Calculated properties

NaCd2GaSeS3 (Cm, #8) was studied in GGA-PBEsol, where its directionally averaged hole effective mass (harmonic mean) equals 0.407 m₀, its Voigt–Reuss–Hill shear modulus equals 14.41 GPa, its E_VRH equals 39.26 GPa, its maximum zone-centre vibrational frequency of the computational cell equals 342.7 cm-1, its E_mix (ref. NaCd2GaS4 and NaCd2GaSe4, both I-42m) equals 1.819 meV per atom and its ν_VRH equals 0.362. lithium stannate (Cmmm, #65) (-1.2% uniaxial strain along [100]) was studied in HSE06+BSE, where its exciton binding energy (lowest direct state) equals 0.517 eV, its lowest dipole-allowed exciton energy equals 4.075 eV and its n(589 nm) with excitonic effects equals 1.889.